* ZnAlAsS (space group R3m): DFT-HSE06 calculated largest gap near EF 2.279 eV, calculated energy separation between the highest filled and lowest empty states 2.279 eV
* Zr3Pd4Sb4 (space group I-42m): DFT-HSE06 calculated largest gap near EF 0.947 eV, calculated energy separation between the highest filled and lowest empty states 0.947 eV